DFT results

When a C atom (in C2H5Zn; bonded to 2 H, C and Zn) of reacted ZnEt2 (split into C2H5Zn (on Ru) and C2H5 (on Ru)) on Ru(0001) with one hcp-bound O atom per four top-layer Ru atoms (2×2 periodicity) (surface coverage 0.57 nm⁻²) is calculated with PBEsol ΔSCF on r2SCAN+rVV10 geometries (remark: its lab check passed, but had no case like this; other products may be lower), the binding energy of the C 1s photoemission line (zero at the Fermi level, calibrated using one measured line) is 283.21 eV.
When a C atom (bonded to H, N and C, and to Pd of the surface; one of 2 alike) of intact adsorbed pyridine on clean Pd(111) (surface coverage 0.95 nm⁻²) is calculated with r2SCAN ΔSCF on r2SCAN+rVV10 geometries (remark: its lab check passed, but had no case like this), the binding energy of the C 1s photoemission line (zero at the Fermi level, calibrated using one measured line) is 284.84 eV.
When a C atom (in C5H7O2; bonded to H and 2 C) of reacted acetylacetone (enol) (split into C5H7O2 (on Hf) and H (on O)) on bare amorphous HfO₂ substrate (surface coverage 0.84 nm⁻²) is calculated with r2SCAN ΔSCF on r2SCAN+rVV10 geometries (remark: its lab check passed, but had no case like this; one small patch, and a learned potential made the glass; other products may be lower), the C 1s BE (vs. E_vac of the adsorbate-free surface, one-point calibration to experiment) is 290.32 eV.
When a C atom (bonded to 2 F and C, and to O of the surface) of intact adsorbed hexafluorobutadiene on clean MgO(100) (surface coverage 0.71 nm⁻²) is calculated with HSE06 ΔSCF on r2SCAN+rVV10 geometries (remark: its lab check passed, but had no case like this; at best metastable, as a reacted form is lower; less sure, as electrons probably drifted into a level that the hole pulls down), the C 1s BE (vs. E_vac of the adsorbate-free surface, one-point calibration to experiment) is 295.55 eV.